DFT results

crystal & symmetry & system & method & remark & result \\
\hline
diamond (C) & - & N–B complex (N_C–B_C), charge -1, spin 1/2, about Cs symmetry, nucleus: C with 4 C at 1.48 to 1.55 Å, 1.48 Å from the atom with the most spin, mean of 2 alike & HSE06 hybrid DFT & - & carbon-13 contact hyperfine coupling -23.7 MHz; dipolar ¹³C hyperfine coupling constant T (A∥ = a_iso + 2T) 0.84 MHz; spin-up minus spin-down electron count in the atom's Voronoi cell -0.003 electrons; site-projected net spin of s character (PAW sphere) -0.004 electrons; l = 1 component of the spin population in the atom's PAW sphere -0.016 electrons \\
4H-SiC & - & Mg–B complex (Mg_Si–B_Si), 4H polytype, charge -1, spin 1, on the quasi-cubic site of Si and the quasi-cubic site of Si, about C1 symmetry, nucleus: C with 1 B at 1.67 Å, 2 Si at 1.88 to 1.89 Å and 1 Mg at 2.16 Å, with the most spin & DD-PBE0 on HSE06 geometries & the ground state is unsure & carbon-13 contact hyperfine coupling 25.5 MHz; dipolar ¹³C hyperfine coupling constant T (A∥ = a_iso + 2T) 25.1 MHz; spin-up minus spin-down electron count in the atom's Voronoi cell 0.547 electrons \\
α-Al2O3 & R-3c & C on O's site next to Cl on O's site, charge 0, spin 1/2, about C1 symmetry, nucleus: C with 4 Al at 1.90 to 1.97 Å, part of the defect and with the most spin & r2SCAN on HSE06 geometries & in a test radical the isotropic part was over 25% off the all-electron value & carbon-13 contact hyperfine coupling 91.6 MHz; dipolar ¹³C hyperfine coupling constant T (A∥ = a_iso + 2T) 66.7 MHz \\
hexagonal BN & - & C–C complex (C_N–C_B), at the measured lattice, charge +1, spin 1/2, about C2v symmetry, nucleus: C with 1 C at 1.43 Å and 2 B at 1.54 Å, part of the defect and with the most spin & r2SCAN on HSE06 geometries & in a test radical the isotropic part was over 25% off the all-electron value & carbon-13 contact hyperfine coupling 76.3 MHz; dipolar ¹³C hyperfine coupling constant T (A∥ = a_iso + 2T) 48.9 MHz \\
o-HfO₂ & Pca2₁, No. 29 & N–C complex (N_O–C_O), charge 0, spin 1/2, on the O site with 4 Hf at a mean 2.18 Å and the O site with 4 Hf at a mean 2.18 Å, about C1 symmetry, nucleus: C with 1 N at 1.45 Å and 4 Hf at 2.18 to 2.57 Å, part of the defect and with the most spin & HSE06 hybrid DFT & the electron may be partly the host's own & carbon-13 contact hyperfine coupling 43.4 MHz; dipolar ¹³C hyperfine coupling constant T (A∥ = a_iso + 2T) 51.4 MHz; spin-up minus spin-down electron count in the atom's Voronoi cell 0.547 electrons; site-projected net spin of s character (PAW sphere) 0.016 electrons; l = 1 component of the spin population in the atom's PAW sphere 0.277 electrons \\